HSE06 predicts that Rb2CoCrSe4 (Fddd) has a calculated band gap of 1.21 eV.